{"compound": "RuSiAsP", "space_group": "Pnma", "system": "(100) surface", "method": "r²SCAN", "ionization potential (IP) [eV]": 5.33}